First-principles data

r2SCAN on r2SCAN+rVV10 geometries gives a surface O atom (bonded to H and Hf, and to Al of the adsorbate; accepting an H bond from O; 2.0 Å below the adsorbate-free surface's top heavy atom) beside the adsorbed product of the step O-H* + AlMe2(OiPr) → O-AlMe(OiPr)* + CH4 on a-HfO2 with OH coverage of 6.7 nm⁻² (surface coverage 0.84 nm⁻²) (remark: one small patch, and a learned potential made the glass; the product may have lower forms) a Bader charge of O (ground state) of -1.43 e and a Bader charge of O (with the core hole, counting its charge) of -0.86 e.
r2SCAN on r2SCAN+rVV10 geometries gives an O atom (in H2IO3Si; bonded to H and O; accepting an H bond from O, donating an H bond to O) of the adsorbed product of the step O-SiH2I* + O3 → O-SiHI(OOOH)* (earlier: SiH2I2 binds at O-H and loses I as HI) on α-cristobalite SiO2(101) with 4.9 Q³ silanols/nm² (surface coverage 0.61 nm⁻²) (remark: the product may have lower forms) a Bader charge of O (ground state) of -0.62 e, a Bader charge of O (with the core hole, counting its charge) of -0.38 e and an adsorbate's gain of Bader electrons with the core hole (which overstates the charge transfer) of 0.11.
r²SCAN gives Ga replacing Zr next to Ga replacing Zr in monoclinic ZrO2 (P21/c) (defect charge of 0) a Bader charge of O (one atom 5.2 Å from the defect's centre) of -1.31 e.